Calculated properties

We ran PBEsol on rescaled r²SCAN geometries on a free-standing 1.05 nm thick (110) film of AlRu (Pm-3m, cubic) (slab of 5 atomic layers, ordered H adlayer (7.9 atoms/nm²) on the top surface) (remark: not checked against measurements) and found that its surface binding energy per adsorbed H atom with respect to ½ H2 (negative if favourable, not ZPE-corrected) is -0.94 eV.
We ran r2SCAN meta-GGA on a free-standing 0.59 nm thick (101) film of MoSi2 (I4/mmm, tetragonal) (6 atomic layers, Si termination top and bottom, bulk-truncated d12(Si–Mo) = 0.99 Å, ordered H adatoms (7.4 nm⁻²) on the top face only) (remark: not checked against measurements) and found that its surface binding energy per adsorbed H atom with respect to ½ H2 (negative if favourable, not ZPE-corrected) is -0.59 eV.
We ran RPBE on rescaled r²SCAN geometries on a free-standing 1.23 nm thick (111) film of CoSi2 (Fm-3m) (12 atomic layers, both faces Si-terminated and cut 0.77 Å above the next Co layer, with 8.2 H atoms/nm² adsorbed in an ordered layer on the top face) (remark: not checked against measurements) and found that its surface binding energy per adsorbed H atom with respect to ½ H2 (negative if favourable, not ZPE-corrected) is -0.13 eV.
We ran RPBE on rescaled r²SCAN geometries on a free-standing 1.77 nm thick (001) film of AsNb (I4_1md, tetragonal) (non-symmetric slab, 12 layers of atoms, niobium-terminated upper face decorated with ordered hydrogen adatoms at an areal density of 8.3 nm⁻²) (remark: not checked against measurements) and found that its surface binding energy per adsorbed H atom with respect to ½ H2 (negative if favourable, not ZPE-corrected) is -0.58 eV.
When a free-standing 1.76 nm thick (111) film of Rh (Fm-3m, cubic) (slab of 8 atomic layers, ordered H adlayer (8 atoms/nm²) on the top surface) is calculated with r2SCAN meta-GGA (remark: not checked against measurements; magnetic here, unlike the bulk, perhaps spuriously; for the clean film: the relaxation wasn't fully converged), the surface binding energy per adsorbed H atom with respect to ½ H2 (negative if favourable, not ZPE-corrected) is -0.57 eV.
We ran RPBE on rescaled r²SCAN geometries on a free-standing 0.63 nm thick (100) film of Mo (Im-3m, cubic) (slab of 4 atomic layers, ordered H adlayer (10.1 atoms/nm²) on the top surface) (remark: not checked against measurements) and found that its surface binding energy per adsorbed H atom with respect to ½ H2 (negative if favourable, not ZPE-corrected) is -0.48 eV.
We ran r2SCAN meta-GGA on a free-standing 0.64 nm thick (001) film of Si2Ti (Fddd, orthorhombic) (a < b < c, 3 atomic layers thick, ordered H adlayer on the top surface at 5.1 atoms/nm²) (remark: not checked against measurements) and found that its surface binding energy per adsorbed H atom with respect to ½ H2 (negative if favourable, not ZPE-corrected) is -0.17 eV.
When a free-standing 1.11 nm thick (0001) film of MoP (P-6m2) (7 atomic layers, both faces Mo-terminated, with 5.5 H atoms/nm² adsorbed in an ordered layer on the top face) is calculated with RPBE on rescaled r²SCAN geometries (remark: not checked against measurements), the surface binding energy per adsorbed H atom with respect to ½ H2 (negative if favourable, not ZPE-corrected) is -0.67 eV.
When a free-standing 1.09 nm thick (110) film of Ir (Fm-3m, cubic) (slab of 8 atomic layers, ordered H adlayer (9.5 atoms/nm²) on the top surface) is calculated with RPBE on rescaled r²SCAN geometries (remark: not checked against measurements), the surface binding energy per adsorbed H atom with respect to ½ H2 (negative if favourable, not ZPE-corrected) is -0.47 eV.
When a free-standing 1.07 nm thick (0001) film of Ru (P6_3/mmc, hexagonal) (slab of 5 atomic layers, ordered H adlayer (7.9 atoms/nm²) on the top surface) is calculated with PBEsol on rescaled r²SCAN geometries (remark: not checked against measurements), the surface binding energy per adsorbed H atom with respect to ½ H2 (negative if favourable, not ZPE-corrected) is -0.80 eV.
We ran PBEsol on rescaled r²SCAN geometries on a free-standing 1.84 nm thick (010) film of NiSi (Pnma, orthorhombic) (slab of 11 atomic layers, ordered H adlayer (3.5 atoms/nm²) on the top surface) (remark: not checked against measurements) and found that its surface binding energy per adsorbed H atom with respect to ½ H2 (negative if favourable, not ZPE-corrected) is -0.48 eV.
When a free-standing 0.8 nm thick (110) film of AlCo (Pm-3m, cubic) (slab of 4 atomic layers, ordered H adlayer (8.9 atoms/nm²) on the top surface) is calculated with DFT (PBEsol) (remark: not checked against measurements), the surface binding energy per adsorbed H atom with respect to ½ H2 (negative if favourable, not ZPE-corrected) is -0.92 eV.
We ran PBEsol on rescaled r²SCAN geometries on a free-standing 0.64 nm thick (110) film of AlIr (Pm-3m, cubic) (slab of 3 atomic layers, ordered H adlayer (7.9 atoms/nm²) on the top surface) (remark: not checked against measurements) and found that its surface binding energy per adsorbed H atom with respect to ½ H2 (negative if favourable, not ZPE-corrected) is -0.78 eV.
We ran RPBE on rescaled r²SCAN geometries on a free-standing 1.1 nm thick (100) film of CoSi (P2_13, cubic) (20-atomic-layer slab, both surfaces Co/Si-terminated and cut 0.87 Å above the next Co/Si layer, ordered H adlayer on the top surface at 5.2 atoms/nm²) (remark: not checked against measurements) and found that its surface binding energy per adsorbed H atom with respect to ½ H2 (negative if favourable, not ZPE-corrected) is -0.06 eV.
When a free-standing 0.71 nm thick (111) film of Al3Sc (Pm-3m, cubic) (slab of 3 atomic layers, ordered H adlayer (3.5 atoms/nm²) on the top surface) is calculated with r2SCAN meta-GGA (remark: not checked against measurements), the surface binding energy per adsorbed H atom with respect to ½ H2 (negative if favourable, not ZPE-corrected) is -0.44 eV.
When a free-standing 1.86 nm thick (111) film of Cu (Fm-3m) (9 atomic layers, with 9 H atoms/nm² adsorbed in an ordered layer on the top face) is calculated with PBEsol on rescaled r²SCAN geometries (remark: not checked against measurements), the surface binding energy per adsorbed H atom with respect to ½ H2 (negative if favourable, not ZPE-corrected) is -0.37 eV.